According to PBEsol, with HSE06's band energies, tetragonal Ba4As2Te (I-42d) (carriers: electrons) has a share of electron resistivity from LA and TA phonon scattering (nearest 5%) of 0.00 % and an n-type density-of-states effective mass from HSE06 bands of 0.56 m0.